DFT results

LiPd2Au9 (P-3m1, #164) | DFT-HSE06 | formation energy -0.19 eV/atom
Cu2In2SO3 (Cm, #8) | DFT-r2SCAN | formation energy -1.05 eV/atom
PdCuZnAl (P4mm) | RPA@r2SCAN | formation energy -0.48 eV/atom
CaMgSe2 (R3m, #160) | DFT (LDA) | formation energy -1.61 eV/atom